First-principles data

DFT (r2SCAN) gives the (121) surface of Ni4Si [I4/m] (no spin) a surface energy σ of 1.96 J/m². r²SCAN+rVV10 predicts that the (101) surface of AgHg2AlTe4 [I-42m] (remark: perhaps lowered by a distortion) has a surface energy σ of 0.33 J/m².